Formula & Case & Method & Remark & Mg 2p core-level binding energy shift relative to substitutional Mg on the Si site in charge state -2 [eV] \\
\hline
4H-silicon carbide & (B_C–Mg_Si) defect complex, 4H polytype, charge -1, on the C site with 4 Si at 1.89 Å and the Si site with 4 C at 1.89 to 1.90 Å, atom: Mg with 3 C at 2.05 to 2.06 Å and 1 B at 2.31 Å, part of the defect & HSE06 ΔSCF on r2SCAN geometries & such values missed their lab check, which had only other elements; the frozen core may make Mg's shifts 10 to 20% too large & 1.26 \\